Within hybrid DFT (HSE06), a Si interstitial in 3C-carborundum (3C polytype, charge +2, spin 1, about C3v symmetry, nucleus: C with 5 Si at 1.83 to 2.01 Å, 1.83 Å from the atom with the most spin, mean of 3 alike) (remark: the ground state is unsure; the cell is far too small for this state) is found to have a principal ¹³C hyperfine value (smallest in size) of 26.5 MHz, a principal ¹³C hyperfine value (middle in size) of 26.6 MHz, a principal ¹³C hyperfine value (largest in size) of 26.9 MHz and a core-polarization part of the isotropic ¹³C hyperfine coupling of 1.22 MHz.

Within hybrid DFT (HSE06), substitutional Hg in C (carbon) [Fd-3m] (charge +1, spin 3/2, about Td symmetry, nucleus: C with 3 C at 1.49 Å and 1 Hg at 1.94 Å, with the most spin, mean of 4 alike) is found to have a principal ¹³C hyperfine value (smallest in size) of 1.14 MHz, a principal ¹³C hyperfine value (middle in size) of 1.14 MHz, a principal ¹³C hyperfine value (largest in size) of 51.3 MHz and a core-polarization part of the isotropic ¹³C hyperfine coupling of -21.0 MHz.